{"formula": "NiGe2", "sg": "Cmce", "case": "+1% biaxial strain in the (001) plane", "xc": "vdW-DF-cx", "remark": "doubtful", "energy relative to the unstrained cell [meV/atom]": 1.892}